## TaNb<sub>5</sub>P<sub>6</sub> (tantalum niobium phosphide) [C2]
HSE06 results
theoretical E<sub>LUMO</sub> − E<sub>HOMO</sub>: 0.102 eV

## In7GaAs4Sb4 [Pm], P substituting for As (site 4 of 4), 1 in 8
PBEsol results
theoretical E<sub>LUMO</sub> − E<sub>HOMO</sub>: 0.000 eV

## B<sub>2</sub>PSb [R3m], neutral vacant Sb site (site 1 of 2), 32-atom cell
LDA results
theoretical E<sub>LUMO</sub> − E<sub>HOMO</sub>: 0.000 eV

## BiSbOS<sub>2</sub> [Cmme], N-on-S substitution (4-fold site), 1 in 12
r2SCAN+D3(BJ) results
theoretical E<sub>LUMO</sub> − E<sub>HOMO</sub>: 0.000 eV